Simulation summary

With AFQMC on cohesion (with the RPA's size correction), we obtain for MgHgTe2 (R3m, No. 160) a cohesive energy by AFQMC of 2.37 eV per atom and a share of the cohesive energy that comes from correlation of 45.8 %. With HSE06, we obtain for MgPd4H4 (I4/m, No. 87) a calculated band gap of 0.00 eV. With HSE06, we obtain for La3YO6 (R-3) a calculated least direct gap of 5.40 eV, a density of 5.75 g/cm³ and an energy above competing phases of 1 meV/atom. With AFQMC on cohesion (against r2SCAN), we obtain for stannite Cu2MgSnS4 a correction by AFQMC to the cohesive energy of 0.01 eV per atom. Calculations on Zr2ReIn (1 1 0) (Fm-3m, No. 225) with r2SCAN yield a work function of 4.28 eV. Calculations on Na13Pb2 (0 1 -1) (P-1, No. 2) with r2SCAN yield a surface energy of 0.27 J/m2. Calculations on FeCo14Ga (Cmmm, No. 65) with r2SCAN yield a shear modulus of 101 GPa and a Young's modulus of 258 GPa. Calculations on Ni2TaAl (1 1 1) (Fm-3m, No. 225) (non-spin-polarized) with r2SCAN yield a surface energy of 2.31 J/m2.